At the r2SCAN level, MoPt2-type VPt2 shows a bare plasma frequency ωpl of 4.13 eV, a vF,rms of 4.28 ×10⁵ m/s, a ρλ of 14.7 ×10⁻¹⁶ Ω m², a minimum plasma frequency of 3.07 eV, a Drude plasma energy (maximum over directions) of 5.25 eV and a ρ0λ along the best axis of 10.4 ×10⁻¹⁶ Ω m².
According to r2SCAN, PdPtF5 (C2/c) has a bare plasma frequency ωpl of 2.33 eV, a vF,rms of 5.35 ×10⁵ m/s, a ρλ of 50.3 ×10⁻¹⁶ Ω m², a minimum plasma frequency of 0.14 eV, a Drude plasma energy (maximum over directions) of 3.53 eV and a ρ0λ along the best axis of 23.0 ×10⁻¹⁶ Ω m².
According to r2SCAN, YbRu3B2 (P6/mmm) has a bare plasma frequency ωpl of 4.11 eV, a vF,rms of 3.02 ×10⁵ m/s, a ρλ of 10.4 ×10⁻¹⁶ Ω m², a minimum plasma frequency of 3.82 eV, a Drude plasma energy (maximum over directions) of 4.64 eV and a ρ0λ along the best axis of 9.27 ×10⁻¹⁶ Ω m².
At the r2SCAN+rVV10 level, CsEuS2 (R-3m) shows a bare plasma frequency ωpl of 1.16 eV, a vF,rms of 1.42 ×10⁵ m/s, a ρλ of 65.1 ×10⁻¹⁶ Ω m², a minimum plasma frequency of 0.35 eV, a Drude plasma energy (maximum over directions) of 1.40 eV and a ρ0λ along the best axis of 46.5 ×10⁻¹⁶ Ω m².
According to r2SCAN, Ta4AlC2P (P-6m2) has a bare plasma frequency ωpl of 4.80 eV, a vF,rms of 5.92 ×10⁵ m/s, a ρλ of 13.6 ×10⁻¹⁶ Ω m², a minimum plasma frequency of 3.17 eV, a Drude plasma energy (maximum over directions) of 5.44 eV and a ρ0λ along the best axis of 10.9 ×10⁻¹⁶ Ω m².
According to r2SCAN, Zn3In4 (P6/mmm) has a bare plasma frequency ωpl of 8.14 eV, a vF,rms of 12.9 ×10⁵ m/s, a ρλ of 10.2 ×10⁻¹⁶ Ω m², a minimum plasma frequency of 8.02 eV, a Drude plasma energy (maximum over directions) of 8.38 eV and a ρ0λ along the best axis of 10.0 ×10⁻¹⁶ Ω m².
At the r2SCAN level, Pd2PtAg5 (Immm) shows a bare plasma frequency ωpl of 5.37 eV, a vF,rms of 6.96 ×10⁵ m/s, a ρλ of 13.1 ×10⁻¹⁶ Ω m², a minimum plasma frequency of 4.40 eV, a Drude plasma energy (maximum over directions) of 6.62 eV and a ρ0λ along the best axis of 8.61 ×10⁻¹⁶ Ω m².
At the r2SCAN level, VMnRuAl (F-43m) shows a bare plasma frequency ωpl of 3.34 eV, a vF,rms of 3.15 ×10⁵ m/s, a ρλ of 15.4 ×10⁻¹⁶ Ω m² and a spin polarization of the current of -97 %.